{"compound": "iron diselenide (FeSe2)", "space_group": "Cmce, #64", "method": "r²SCAN+rVV10", "magnetic moment [μB per atom]": 0.00}
{"compound": "Ca2LiIO6", "space_group": "R-3, #148", "method": "r2SCAN", "calculated lowest direct bandgap [eV]": 4.05, "calculated energy gap including spin-orbit interaction [eV]": 3.87}
{"compound": "InNb4Hf", "space_group": "Cmmm, #65", "method": "r2SCAN", "reflectance dip wavelength [nm]": 430, "reflectance at the dip [%]": 48}
{"compound": "BaH4Se3", "space_group": "Pmc21, #26", "method": "r²SCAN+rVV10 shifted to the HSE06 gap", "n (E ∥ a, λ = 589 nm)": 2.15, "b-axis refractive index at 589 nm": 2.22, "refractive index nc at 589 nm": 2.04}
{"compound": "YFrS4", "space_group": "P4/nbm, #125", "method": "r²SCAN+rVV10", "basal-plane hole effective mass [m0]": 0.34}
{"compound": "C14H10F6N6", "space_group": "C2/c, #15", "method": "r²SCAN+rVV10 shifted to the HSE06 gap", "refractive index at 589 nm for light polarized at 24° to a": 1.54, "b-axis refractive index at 589 nm": 1.82, "589 nm refractive index for polarization 32° off the c-axis": 1.93}
{"compound": "PuY3Rb4Se8", "space_group": "R-3m, #166", "method": "r²SCAN+rVV10", "plutonium site moment [μ_B]": 4.82}
{"compound": "NbZr3Sc", "space_group": "P-1, #2", "method": "r2SCAN", "formation energy per atom [eV/atom]": 0.08}
{"compound": "Au4AgSr2Ge3", "space_group": "P-4m2, #115", "method": "r2SCAN", "real part of the dielectric constant at a wavelength of 633 nm": 0.21, "imaginary relative permittivity (2nk) at 633 nm": 20}
{"compound": "pentaniobium trisilicide (Nb5Si3)", "space_group": "I4/mcm, #140", "method": "r2SCAN", "average imaginary part of the interband relative permittivity (800–2500 nm)": 46}
{"compound": "In2Pd6B", "space_group": "P4/mmm, #123", "method": "r2SCAN", "formation energy per atom [eV/atom]": -0.47}
{"compound": "SnCa2Sb4", "space_group": "P-4m2, #115", "method": "r²SCAN+rVV10", "reflectance dip wavelength [nm]": 580, "reflectance at the dip [%]": 36}
{"compound": "Sr2MgZn", "space_group": "P4/mmm", "method": "r2SCAN", "average atomic basin volume of strontium from Bader analysis [Å3]": 23.8, "average atomic basin volume of magnesium from Bader analysis [Å3]": 44.5, "average atomic basin volume of zinc from Bader analysis [Å3]": 39.4}
{"compound": "IrLaGe", "space_group": "I41md, #109", "method": "r2SCAN", "EFG Vzz (La) [×10²¹ V/m²]": -7.67, "La-site field-gradient asymmetry parameter": 0.28, "unsigned quadrupole coupling constant (QCC) of La [MHz]": 38.2, "highest-frequency La NQR line [MHz]": 8.12, "EFG Vzz (Ge) [×10²¹ V/m²]": 8.96, "Ge-site field-gradient asymmetry parameter": 0.56}
{"compound": "ZrGaF5", "space_group": "P21/c, #14", "method": "r2SCAN", "hole effective mass at 5 degrees from the crystallographic a direction [m0]": 7.8, "hole effective mass along the b axis [m0]": 11, "hole effective mass at 5° from the normal to the ab plane [m0]": 20}
{"compound": "Al5AuSc6", "space_group": "Cmmm, #65", "method": "r2SCAN", "formation energy per atom [eV/atom]": -0.51}